First-principles data

When Sc4GeS3 (Pmmm) (spin-orbit: if heavy) is calculated with anisotropic Eliashberg theory in r2SCAN, the anisotropic Eliashberg Tc (r2SCAN, with any spin-orbit correction) is 0.4 K.
We ran r2SCAN+U on triclinic FeVO4 (P-1) and found that its enthalpy of formation is -2.07 eV per atom. As measured, it has a formation enthalpy of -277.72 kcal/mol (298 K).
We ran r2SCAN+U on Cu2MgO4 (P2/c) and found that its ρ is 4.72 g/cc.
When L21 Fe2TiSb is calculated with r²SCAN, the enthalpy of formation is -0.15 eV per atom.
We ran Ziman's formula (on r2SCAN's electron-phonon coupling, with PBEsol's spin-orbit correction) on W2RhPt3 (Pmn21) and found that its r2SCAN phonon-limited temperature coefficient of resistivity α at room temperature with any correction for spin-orbit coupling is 0.353 % per K.
We ran r²SCAN on YZr2Co2NiSb3 (P3m1) and found that its enthalpy of formation is -0.82 eV per atom.
We ran r²SCAN on Zr2Ta2O9 (P2/m) and found that its ρ is 6.24 g/cc, its E_compound − E_competing phases is 30 meV per atom and its crystal binding energy relative to isolated atoms is 7.43 eV per atom.
We ran r²SCAN on ZnSe and found that its incompressibility is 65 GPa. As measured, it has a bulk modulus of 60 GPa (zincblende).
When Cu4Zn5Al (P4/m) is calculated with r²SCAN, the spin polarization of the current (negative for minority spin) is 0.00 %, the minimum plasma frequency over all directions is 7.76 eV, the maximum directional plasma frequency ωp,max is 8.31 eV, the ρ × λ is 10.2 10⁻¹⁶ Ω m², the resistivity × electron MFP, best axis is 10.0 10⁻¹⁶ Ω m² and the ρλ along the worst axis is 10.8 10⁻¹⁶ Ω m².
We ran HSE on RbHg2AlTe4 (P3121) and found that its calculated energy band gap is 1.80 eV.
When CuCd3AlTe5 (P1) is calculated with HSE06 with spin-orbit coupling, the HSE06 direct–fundamental gap difference including SOC is 0.00 eV and the HSE06 band gap reduction due to spin-orbit coupling is 0.23 eV.
When SrCaNi2H6 (Fm-3m) is calculated with r²SCAN, the total magnetic moment per atom is 0.00 μB per atom.
We ran HSE on K6Mg3As4S12 (I-43d) and found that its V/N is 29.0 Å^3/atom.
When CrRhF6 (R32) is calculated with r2SCAN+U, the V/N is 11.6 Å^3/atom.
We ran r²SCAN on Fe6GaTe6 (Fmmm) and found that its V/N is 27.8 Å^3/atom.
When InGa18AlN20 (Pmm2) (temperature: 300, bands: hse06, carriers: holes, doping: 19) is calculated with perturbation theory (r2SCAN), the high-frequency dielectric constant used as input to AMSET is 5.5.
We ran r²SCAN on the (201) surface of ullmannite-type IrSbSe (P213) and found that its surface energy per unit area is 1.43 J m-2.
We ran r²SCAN on LiGa2Ge2 (I-42d) and found that its incompressibility is 58 GPa.
We ran phonons alone in r2SCAN, at 300 K on YSc4O (Cmcm) and found that its r2SCAN electron mean free path at room temperature, including any spin-orbit correction is 2.2 nm and its phonon-limited electrical resistivity at room temperature (r2SCAN, including any spin-orbit correction) is 113.17 micro-ohm cm.
We ran r²SCAN on RbSc2F7 (Cmmm) and found that its elastic shear modulus is 43 GPa and its E-modulus is 110 GPa.
We ran GGA-PBEsol on Y2BC2 (I4/mmm) and found that its calculated energy band gap is 0.00 eV.
When antipolar orthorhombic ZrO2 is calculated with HSE, the calculated energy band gap is 5.38 eV. As measured, ZrO2 (phase not stated) has a band gap of 5.8 eV (gate oxide).
When Li2PtAl3O6 (R-3m) is calculated with r²SCAN, the imaginary part of the interband dielectric function averaged over 800–2500 nm is 2.8, the volume-normalized absorption cross-section of a small spherical particle in water, averaged over λ = 700–1350 nm is 21.3 μm² per μm³ and the volume-normalized absorption cross-section of a small spherical particle in water, averaged over λ = 400–700 nm is 14.1 μm² per μm³.
When VMnFe6 (P4/mmm) is calculated with r²SCAN, the largest atom-resolved magnetic moment is 3.32 μ_B, the μ_0M_s is 1.96 T and the magnitude of the spin polarisation P at the Fermi energy is 41 %.
When Mg3Ta6O11 (P-3m1) is calculated with r²SCAN, the r2SCAN full-QHA average linear CTE at room temperature is 5.4 ppm/K, the percentage of the positive CTE contribution offset by negative-Grüneisen modes at room temperature (r2SCAN) is 1 % and the ratio of lattice thermal conductivity to coefficient of linear thermal expansion at room temperature (r2SCAN) is 3.22 MW/m.
We ran r2SCAN+rVV10 on Ti2NbO (Cmmm) and found that its elastic shear modulus is 83 GPa and its E-modulus is 217 GPa.
We ran r²SCAN on MgAlPS (R3m) and found that its enthalpy of formation is -1.15 eV per atom.
We ran r²SCAN on VB (110) (I41/amd) and found that its surface energy per unit area is 3.56 J m-2.
When Cu2NiGeO4 (P2/m) is calculated with r2SCAN+U, the V/N is 10.8 Å^3/atom.
We ran r2SCAN+rVV10 on ordered Mg0.5Cd0.5Sb2 (F222) (temperature: 300) and found that its lattice contribution to the c-axis thermal conductivity at room temperature from Boltzmann transport theory at the r2SCAN level is 2.90 W m⁻¹ K⁻¹.
We ran r2SCAN+rVV10 on SrLa3Te4 (Pm-3m) and found that its incompressibility is 55 GPa.
We ran r²SCAN on the (100) surface of VTcN4H4 (Pmma) and found that its IP is 2.74 eV.